Simulation summary

With LDA, we obtain for InScTe<sub>2</sub> in Cm an atomic volume of 29 Å³ per atom.